Computed values

Calculations on a two-dimensional crystal of monoclinic In$_{4}$Se$_{3}$S (C2/m, No. 12) (1-layer slab) with revPBE+D3 (remark: doubtful) yield an IP of 5.81 eV.
With DFT (PBEsol), we obtain for cubic BN (110) (F$\bar{4}$3m, No. 216) (12.7 Å thick) an IP of 6.72 eV.
Calculations on wurtzite AlAs (10$\bar{1}$0) (P6$_{3}$mc, No. 186) (3.4 Å thick) with RPBE yield an EA of 3.00 eV. Experimentally, AlAs (F-43m) has an electron affinity of 3.5 eV (300 K).
Calculations on a neutral scandium monovacancy (site 2 of 4) in monoclinic InSc$_{3}$N$_{4}$ (C2/m, No. 12) (32-site supercell) with DFT (PBE) yield a mean radial shift ⟨Δr⟩ of the defect's first neighbours (negative if inward) of 0.150 angstrom and a maximum atomic displacement in the host lattice of 0.166 angstrom.